Within r2SCAN+rVV10//rev-vdW-DF2, the elementary step Al(CH3)3* → Al(CH3)2* + CH3* on Rh(211) at an Cl precoverage of 5.6 nm⁻² (supercell area of 1.07 nm²) (remark: the same calculation in rev-vdW-DF2 missed its lab check on clean surfaces' barriers; a bond is so stretched that an adsorbate may be little more than its pieces; an adsorbed state may be short-lived; it may split as it lands; the saddle has no imaginary mode on a rigid slab; the layer rearranges into a higher form than its reference, and a lower one may exist; the slab's lower magnetic state isn't used) is found to have a barrier height from the adsorbed reactant to the transition state of 0.06 eV.
the reaction Ru(dmpd)* → Ru* + dmpd* on Ru(10-15) precovered with 13.3 O per nm² (1.35 nm² cell, dmpd: 2,4-dimethylpentadienyl) was studied in RPBE//rev-vdW-DF2 (remark: the surface itself rearranges; the layer rearranges into a higher form than its reference, and a lower one may exist; the search may have missed a lower arrangement of the layer; only an estimate, as no saddle converged), where its barrier height from the adsorbed reactant to the transition state equals 2.68 eV.
the reaction Ir(cod)(Cp)* → Ir(cyclo[CCH2CH2CHCHCH2CH2CH])(Cp)* + H* on Ir(111) precovered with 7.4 O per nm² (1.61 nm² cell, cod: 1,5-cyclooctadiene) was studied in RPBE//rev-vdW-DF2 (remark: the barrier may be too high, as the path starts above the reactants' lowest state; the reactant is unbound in this method, so this means little), where its barrier height from the adsorbed reactant to the transition state equals 1.84 eV.